Relaxed structures from a DFT study of the etch step (*Ge)2(*SiH)Ge• + CH3F(g) → (*Ge)2(*SiH)GeF + CH3(g) (the dangling bond taking F from CH3F) on Si0.5Ge0.5(100)-(2×1), with one H on each dimer atom

They can include metastable forms, forms that only their symmetry keeps from distorting, and reference structures, such as a clean host or a free molecule. Many lattices were held, and may come from another functional. Learned potentials proposed many of the starting structures, and made any amorphous part.

A slab (1 C, 1 F, 28 Ge, 26 H and 28 Si atoms, net moment 1 μB), relaxed in r2SCAN+rVV10 with the first 32 atoms held:
84
Lattice="11.0667 0 0 0 11.0667 0 0 0 25" pbc="T T F"
H 3.598 0.842 6.015
H 9.121 0.841 6.005
H 4.704 1.916 6.021
H 10.257 1.954 6.036
H 0.807 3.582 6.037
H 6.372 3.599 6.016
H 1.93 4.685 6.029
H 7.483 4.721 6.046
H 9.133 6.326 6.044
H 3.584 6.371 6
H 4.724 7.489 6.036
H 10.237 7.505 6.044
H 0.831 9.102 6.049
H 6.342 9.119 6.042
H 1.928 10.234 6.016
H 7.467 10.225 6.018
Ge 2.767 0 6.959
Ge 8.3 0 6.959
Si 0 2.767 6.959
Ge 5.533 2.767 6.959
Ge 2.767 5.533 6.959
Si 8.3 5.533 6.959
Si 0 8.3 6.959
Si 5.533 8.3 6.959
Si 1.383 1.383 8.343
Ge 6.917 1.383 8.343
Si 4.15 4.15 8.343
Ge 9.683 4.15 8.343
Si 1.383 6.917 8.343
Si 6.917 6.917 8.343
Ge 4.15 9.683 8.343
Ge 9.683 9.683 8.343
Si 2.723 2.809 9.675
Si 0.053 5.511 9.706
Ge 5.532 5.534 9.729
Ge 2.753 8.279 9.746
Si 8.256 8.3 9.688
Si 5.548 11.05 9.719
Ge 11.063 0.048 9.764
Ge 8.333 2.742 9.794
Ge 4.116 1.386 10.996
Ge 9.664 6.897 10.993
Si 1.363 4.123 11.136
Si 6.937 4.167 11.072
Si 1.397 9.706 11.062
Si 9.72 1.403 11.239
Ge 4.159 6.919 11.23
Ge 6.905 9.667 11.171
Ge 5.535 2.789 12.384
Si 8.27 5.547 12.375
Ge 11.052 8.327 12.367
Si 2.763 11.058 12.367
Si 0.041 2.764 12.594
Ge 2.72 5.488 12.62
Si 5.535 8.31 12.647
Ge 8.345 11.059 12.64
Si 1.458 1.286 13.839
Si 4.079 9.775 13.838
Ge 6.837 1.429 13.949
Ge 9.633 4.232 13.869
Si 6.98 6.849 13.855
Ge 1.283 6.984 13.934
Si 9.782 9.611 13.921
Ge 4.213 4.082 13.969
Si 4.995 0.446 15.114
Si 6.052 5.094 15.124
Si 10.519 6.055 15.144
Ge 8.794 7.789 15.132
Ge 2.265 8.874 15.128
Si 0.51 10.589 15.079
Ge 3.261 2.169 15.162
Ge 7.77 3.33 15.183
F 0.025 2.777 16.297
H 5.345 0.023 16.502
H 5.704 5.512 16.514
H 10.858 5.678 16.547
H 0.169 10.973 16.48
H 2.856 2.499 16.616
H 8.37 8.163 16.571
H 2.673 8.541 16.582
C 10.903 2.787 17.68
H 9.837 2.923 17.877
H 0.183 1.833 18.08
H 0.413 3.613 18.099

A slab (1 C, 1 F, 28 Ge, 26 H and 28 Si atoms, net moment 1 μB), relaxed in r2SCAN+rVV10 with the first 32 atoms held:
84
Lattice="11.0667 0 0 0 11.0667 0 0 0 25" pbc="T T F"
H 3.598 0.842 6.015
H 9.121 0.841 6.005
H 4.704 1.916 6.021
H 10.257 1.954 6.036
H 0.807 3.582 6.037
H 6.372 3.599 6.016
H 1.93 4.685 6.029
H 7.483 4.721 6.046
H 9.133 6.326 6.044
H 3.584 6.371 6
H 4.724 7.489 6.036
H 10.237 7.505 6.044
H 0.831 9.102 6.049
H 6.342 9.119 6.042
H 1.928 10.234 6.016
H 7.467 10.225 6.018
Ge 2.767 0 6.959
Ge 8.3 0 6.959
Si 0 2.767 6.959
Ge 5.533 2.767 6.959
Ge 2.767 5.533 6.959
Si 8.3 5.533 6.959
Si 0 8.3 6.959
Si 5.533 8.3 6.959
Si 1.383 1.383 8.343
Ge 6.917 1.383 8.343
Si 4.15 4.15 8.343
Ge 9.683 4.15 8.343
Si 1.383 6.917 8.343
Si 6.917 6.917 8.343
Ge 4.15 9.683 8.343
Ge 9.683 9.683 8.343
Si 2.72 2.808 9.673
Si 0.053 5.509 9.706
Ge 5.535 5.534 9.731
Ge 2.752 8.281 9.745
Si 8.258 8.295 9.689
Si 5.547 11.05 9.717
Ge 11.064 0.051 9.765
Ge 8.333 2.745 9.794
Ge 4.112 1.387 10.992
Ge 9.664 6.89 10.997
Si 1.361 4.121 11.138
Si 6.943 4.17 11.078
Si 1.397 9.709 11.062
Si 9.723 1.412 11.242
Ge 4.155 6.917 11.228
Ge 6.907 9.665 11.165
Ge 5.529 2.785 12.37
Si 8.287 5.534 12.397
Ge 11.049 8.329 12.362
Si 2.764 11.06 12.372
Si 0.045 2.765 12.61
Ge 2.713 5.487 12.619
Si 5.534 8.31 12.637
Ge 8.347 11.06 12.626
Si 6.978 6.854 13.847
Si 4.083 9.77 13.835
Si 1.462 1.284 13.854
Ge 6.818 1.41 13.922
Ge 9.666 4.239 13.928
Ge 1.278 6.988 13.928
Si 9.78 9.618 13.911
Ge 4.206 4.076 13.959
Si 5.004 0.432 15.118
Ge 7.715 3.341 15.115
Si 6.022 5.12 15.118
Ge 8.775 7.814 15.127
Ge 2.273 8.866 15.124
Si 0.513 10.573 15.079
Ge 3.282 2.158 15.168
Si 10.515 6.103 15.172
H 5.366 0.014 16.501
H 5.716 5.496 16.528
H 0.172 10.936 16.484
H 2.909 2.481 16.629
H 10.87 5.815 16.586
H 8.343 8.195 16.56
H 2.674 8.526 16.577
H 10.924 2.025 16.744
F 8.008 2.92 16.809
H 0.909 3.568 16.852
C 11.027 3.072 16.994
H 10.218 3.572 17.504

A slab (1 C, 1 F, 28 Ge, 26 H and 28 Si atoms, net moment 1 μB), relaxed in r2SCAN+rVV10 with the first 32 atoms held:
84
Lattice="11.0667 0 0 0 11.0667 0 0 0 25" pbc="T T F"
H 3.598 0.842 6.015
H 9.121 0.841 6.005
H 4.704 1.916 6.021
H 10.257 1.954 6.036
H 0.807 3.582 6.037
H 6.372 3.599 6.016
H 1.93 4.685 6.029
H 7.483 4.721 6.046
H 9.133 6.326 6.044
H 3.584 6.371 6
H 4.724 7.489 6.036
H 10.237 7.505 6.044
H 0.831 9.102 6.049
H 6.342 9.119 6.042
H 1.928 10.234 6.016
H 7.467 10.225 6.018
Ge 2.767 0 6.959
Ge 8.3 0 6.959
Si 0 2.767 6.959
Ge 5.533 2.767 6.959
Ge 2.767 5.533 6.959
Si 8.3 5.533 6.959
Si 0 8.3 6.959
Si 5.533 8.3 6.959
Si 1.383 1.383 8.343
Ge 6.917 1.383 8.343
Si 4.15 4.15 8.343
Ge 9.683 4.15 8.343
Si 1.383 6.917 8.343
Si 6.917 6.917 8.343
Ge 4.15 9.683 8.343
Ge 9.683 9.683 8.343
Si 2.724 2.808 9.673
Si 0.053 5.512 9.705
Ge 5.532 5.536 9.728
Ge 2.753 8.28 9.746
Si 8.256 8.3 9.69
Si 5.55 11.048 9.719
Ge 11.065 0.045 9.764
Ge 8.333 2.741 9.794
Ge 4.115 1.384 10.993
Ge 9.666 6.898 10.993
Si 1.367 4.125 11.133
Si 6.936 4.166 11.07
Si 1.395 9.702 11.064
Si 9.714 1.395 11.238
Ge 4.162 6.923 11.231
Ge 6.908 9.669 11.175
Ge 5.533 2.787 12.379
Si 8.268 5.547 12.372
Ge 11.047 8.33 12.373
Si 2.766 11.053 12.365
Si 0.041 2.758 12.579
Ge 2.723 5.493 12.618
Si 5.539 8.313 12.652
Ge 8.344 11.055 12.653
Si 1.456 1.284 13.828
Si 4.082 9.777 13.846
Ge 6.831 1.43 13.947
Ge 9.639 4.228 13.855
Si 6.987 6.85 13.859
Ge 1.286 6.987 13.934
Si 9.78 9.607 13.937
Ge 4.215 4.086 13.962
Si 4.991 0.455 15.12
Si 6.056 5.093 15.118
Si 10.527 6.044 15.139
Ge 8.802 7.778 15.145
Ge 2.268 8.877 15.134
Si 0.511 10.592 15.08
Ge 3.254 2.177 15.155
Ge 7.77 3.331 15.168
F 8.279 11.004 16.379
H 5.332 0.041 16.512
H 5.715 5.501 16.513
H 10.871 5.635 16.533
H 0.19 11.005 16.479
H 2.819 2.514 16.601
H 8.379 8.128 16.588
H 2.668 8.537 16.589
H 9.227 1.341 17.489
C 8.447 0.586 17.604
H 7.5 1.057 17.877
H 8.739 10.907 18.346

A slab (1 C, 1 F, 28 Ge, 26 H and 28 Si atoms, net moment 1 μB), relaxed in r2SCAN+rVV10 with the first 32 atoms held:
84
Lattice="11.0667 0 0 0 11.0667 0 0 0 25" pbc="T T F"
H 3.598 0.842 6.015
H 9.121 0.841 6.005
H 4.704 1.916 6.021
H 10.257 1.954 6.036
H 0.807 3.582 6.037
H 6.372 3.599 6.016
H 1.93 4.685 6.029
H 7.483 4.721 6.046
H 9.133 6.326 6.044
H 3.584 6.371 6
H 4.724 7.489 6.036
H 10.237 7.505 6.044
H 0.831 9.102 6.049
H 6.342 9.119 6.042
H 1.928 10.234 6.016
H 7.467 10.225 6.018
Ge 2.767 0 6.959
Ge 8.3 0 6.959
Si 0 2.767 6.959
Ge 5.533 2.767 6.959
Ge 2.767 5.533 6.959
Si 8.3 5.533 6.959
Si 0 8.3 6.959
Si 5.533 8.3 6.959
Si 1.383 1.383 8.343
Ge 6.917 1.383 8.343
Si 4.15 4.15 8.343
Ge 9.683 4.15 8.343
Si 1.383 6.917 8.343
Si 6.917 6.917 8.343
Ge 4.15 9.683 8.343
Ge 9.683 9.683 8.343
Si 2.723 2.808 9.674
Si 0.052 5.511 9.705
Ge 5.533 5.535 9.729
Ge 2.753 8.279 9.746
Si 8.256 8.3 9.689
Si 5.549 11.048 9.719
Ge 11.064 0.047 9.764
Ge 8.332 2.742 9.794
Ge 4.115 1.384 10.993
Ge 9.664 6.897 10.993
Si 1.364 4.123 11.135
Si 6.937 4.167 11.073
Si 1.395 9.705 11.062
Si 9.717 1.4 11.239
Ge 4.161 6.921 11.231
Ge 6.906 9.666 11.173
Ge 5.531 2.789 12.381
Si 8.27 5.547 12.377
Ge 11.05 8.328 12.368
Si 2.766 11.054 12.365
Si 0.038 2.762 12.588
Ge 2.721 5.489 12.618
Ge 8.343 11.056 12.644
Si 5.538 8.31 12.65
Si 1.457 1.283 13.831
Si 4.08 9.773 13.843
Ge 6.829 1.429 13.945
Ge 9.631 4.231 13.869
Si 6.984 6.849 13.861
Ge 1.279 6.982 13.93
Si 9.779 9.605 13.928
Ge 4.213 4.085 13.967
Si 4.991 0.447 15.119
Si 6.05 5.096 15.125
Ge 8.799 7.78 15.145
Ge 2.27 8.864 15.13
Si 0.516 10.581 15.075
Ge 3.257 2.174 15.16
Ge 7.758 3.329 15.182
Si 10.527 6.047 15.152
H 5.345 0.03 16.507
H 10.907 2.653 16.501
H 5.703 5.508 16.515
H 10.886 5.654 16.543
H 0.188 10.975 16.477
H 2.824 2.508 16.606
H 8.372 8.157 16.58
H 2.668 8.529 16.585
H 9.612 1.645 17.218
C 10.37 2.405 17.422
F 9.737 3.55 17.895
H 0.004 2.052 18.182

A slab (1 C, 1 F, 28 Ge, 26 H and 28 Si atoms, net moment 1 μB), relaxed in r2SCAN+rVV10 with the first 32 atoms held:
84
Lattice="11.0667 0 0 0 11.0667 0 0 0 25" pbc="T T F"
H 3.598 0.842 6.015
H 9.121 0.841 6.005
H 4.704 1.916 6.021
H 10.257 1.954 6.036
H 0.807 3.582 6.037
H 6.372 3.599 6.016
H 1.93 4.685 6.029
H 7.483 4.721 6.046
H 9.133 6.326 6.044
H 3.584 6.371 6
H 4.724 7.489 6.036
H 10.237 7.505 6.044
H 0.831 9.102 6.049
H 6.342 9.119 6.042
H 1.928 10.234 6.016
H 7.467 10.225 6.018
Ge 2.767 0 6.959
Ge 8.3 0 6.959
Si 0 2.767 6.959
Ge 5.533 2.767 6.959
Ge 2.767 5.533 6.959
Si 8.3 5.533 6.959
Si 0 8.3 6.959
Si 5.533 8.3 6.959
Si 1.383 1.383 8.343
Ge 6.917 1.383 8.343
Si 4.15 4.15 8.343
Ge 9.683 4.15 8.343
Si 1.383 6.917 8.343
Si 6.917 6.917 8.343
Ge 4.15 9.683 8.343
Ge 9.683 9.683 8.343
Si 2.724 2.808 9.674
Si 0.053 5.511 9.706
Ge 5.533 5.534 9.729
Ge 2.753 8.279 9.745
Si 8.256 8.299 9.689
Si 5.549 11.048 9.719
Ge 11.063 0.049 9.763
Ge 8.332 2.743 9.794
Ge 4.115 1.384 10.995
Ge 9.664 6.896 10.993
Si 1.366 4.124 11.136
Si 6.937 4.166 11.075
Si 1.395 9.706 11.06
Si 9.717 1.402 11.239
Ge 4.16 6.92 11.23
Ge 6.905 9.665 11.172
Ge 5.531 2.789 12.384
Si 8.27 5.547 12.378
Ge 11.05 8.329 12.365
Si 2.764 11.054 12.365
Si 0.04 2.764 12.589
Ge 2.723 5.49 12.621
Si 5.536 8.309 12.65
Ge 8.342 11.057 12.641
Si 1.456 1.283 13.833
Si 4.078 9.773 13.842
Ge 6.832 1.428 13.947
Ge 9.635 4.233 13.872
Si 6.982 6.848 13.86
Ge 1.281 6.987 13.929
Si 9.779 9.608 13.921
Ge 4.216 4.086 13.973
Si 4.992 0.444 15.118
Si 6.06 5.091 15.129
Si 10.523 6.06 15.147
Ge 8.794 7.788 15.138
Ge 2.266 8.87 15.131
Si 0.509 10.584 15.077
Ge 3.259 2.171 15.159
Ge 7.771 3.322 15.188
H 5.338 0.022 16.506
H 10.743 2.538 16.471
H 5.714 5.506 16.519
H 10.876 5.691 16.545
H 0.168 10.982 16.474
H 2.834 2.498 16.611
H 8.372 8.162 16.575
H 2.667 8.533 16.586
C 10.874 2.902 17.495
H 0.661 3.581 17.544
F 9.729 3.595 17.872
H 11.015 2.06 18.176

A slab (1 C, 1 F, 28 Ge, 26 H and 28 Si atoms, net moment 1 μB), relaxed in r2SCAN+rVV10 with the first 32 atoms held:
84
Lattice="11.0667 0 0 0 11.0667 0 0 0 25" pbc="T T F"
H 3.598 0.842 6.015
H 9.121 0.841 6.005
H 4.704 1.916 6.021
H 10.257 1.954 6.036
H 0.807 3.582 6.037
H 6.372 3.599 6.016
H 1.93 4.685 6.029
H 7.483 4.721 6.046
H 9.133 6.326 6.044
H 3.584 6.371 6
H 4.724 7.489 6.036
H 10.237 7.505 6.044
H 0.831 9.102 6.049
H 6.342 9.119 6.042
H 1.928 10.234 6.016
H 7.467 10.225 6.018
Ge 2.767 0 6.959
Ge 8.3 0 6.959
Si 0 2.767 6.959
Ge 5.533 2.767 6.959
Ge 2.767 5.533 6.959
Si 8.3 5.533 6.959
Si 0 8.3 6.959
Si 5.533 8.3 6.959
Si 1.383 1.383 8.343
Ge 6.917 1.383 8.343
Si 4.15 4.15 8.343
Ge 9.683 4.15 8.343
Si 1.383 6.917 8.343
Si 6.917 6.917 8.343
Ge 4.15 9.683 8.343
Ge 9.683 9.683 8.343
Si 2.725 2.808 9.675
Si 0.054 5.51 9.705
Ge 5.53 5.535 9.727
Ge 2.752 8.28 9.745
Si 8.257 8.299 9.689
Si 5.549 11.048 9.719
Ge 11.064 0.047 9.763
Ge 8.333 2.742 9.793
Ge 4.115 1.382 10.995
Ge 9.667 6.898 10.993
Si 1.365 4.122 11.136
Si 6.935 4.168 11.068
Si 1.397 9.706 11.063
Si 9.72 1.403 11.238
Ge 4.158 6.921 11.229
Ge 6.906 9.665 11.172
Ge 5.531 2.79 12.379
Si 8.266 5.549 12.37
Ge 11.054 8.327 12.37
Si 2.761 11.057 12.369
Si 0.042 2.762 12.592
Ge 2.721 5.489 12.619
Si 5.534 8.31 12.648
Ge 8.347 11.057 12.639
Si 1.458 1.286 13.841
Si 4.078 9.773 13.84
Ge 6.834 1.426 13.939
Ge 9.63 4.23 13.859
Si 6.979 6.849 13.854
Ge 1.283 6.983 13.937
Si 9.783 9.61 13.924
Ge 4.213 4.083 13.968
Si 4.996 0.447 15.112
Si 6.056 5.09 15.118
Si 10.515 6.049 15.139
Ge 8.794 7.786 15.131
Ge 2.266 8.872 15.133
Si 0.51 10.589 15.083
Ge 3.262 2.171 15.164
Ge 7.769 3.324 15.173
F 0.013 2.771 16.293
H 5.359 0.026 16.497
H 5.714 5.502 16.512
H 10.849 5.667 16.541
H 0.167 10.974 16.484
H 2.857 2.501 16.618
H 8.368 8.156 16.571
H 2.672 8.533 16.587
C 10.839 2.805 17.668
H 9.771 2.975 17.822
H 0.076 1.846 18.092
H 0.358 3.62 18.098
